Computed values

r2SCAN gives fluorine interstitial at the coincident-site interface joining IrAl(110) to the Ta-terminated WC-type TaN(0001) face (one solute atom per 1.14 nm², matched at 9:16 surface cells, rotated by 5.9°, TaN strained by -0.4% and -4.2%) (remark: not checked against measurements; an idealized interface, with no sites tried inside the TaN; the host has moments that may be an artifact; the conductor would break within itself first) a surface segregation energy of an interstitial solute from bulk IrAl onto the TaN fracture surface (< 0 when bound) of -6.88 eV.